Compound & Symmetry & Method & Polycrystalline P-wave velocity [km/s] & Transverse elastic wave velocity in the polycrystal [km/s] & Debye temperature from elastic constants [K] \\
\hline
NaSr2InI5Br & P1 & PBEsol & 2.306 & 1.011 & 97.76 \\
TaWPd6 & Cmmm & PBEsol & 5.264 & 2.735 & 371.8 \\
ordered Ga$_{0.2}$Al$_{0.8}$As & #119 & r2SCAN & 5.825 & 3.362 & 391.7 \\
ordered Hf$_{0.25}$Zr$_{0.75}$GeSb & #107 & PBEsol & 5.103 & 3.104 & 373.2 \\
intermetallic RuPd$_{3}$Al$_{4}$ & #229 & r2SCAN & 5.819 & 2.766 & 385.4 \\
ordered Zr$_{0.25}$Ti$_{0.75}$S$_{2}$ & #1 & GFN1-xTB (tight binding) & 4.923 & 2.786 & 352.1 \\
ordered Mg$_{0.25}$Hg$_{0.75}$Se & #215 & LDA & 3.228 & 1.417 & 158.2 \\
Sc$_{6}$In$_{2}$CN & #225 & LDA & 6.930 & 4.291 & 545.4 \\
ordered NbW$_{0.5}$Mo$_{0.5}$ & #216 & PET-OMAD-S (machine-learned potential) & 4.996 & 2.320 & 306.2 \\
Sr$_{2}$AuAs (strontium gold arsenide) & #225 & PET-OMAD-S (machine-learned potential) & 3.420 & 1.982 & 219.8 \\
Mo8SiGe3 & P422 & PBEsol & 6.210 & 3.140 & 426.5 \\
Sr$_{4}$H$_{3}$F$_{5}$ & #215 & r2SCAN & 5.217 & 2.948 & 384.6 \\